| Formula | Symmetry | Case | Theory | Electronic DOS in a window of about ±0.2 eV centered on the Fermi energy [states/eV per atom] |
|---|---|---|---|---|
| ordered Sn<sub>0.5</sub>Ge<sub>0.5</sub> | #53 | -0.5% biaxial strain parallel to (001) | DFT (LDA) | 0.106 |
| AgIn<sub>4</sub> | #68 | - | MS2 | 0.402 |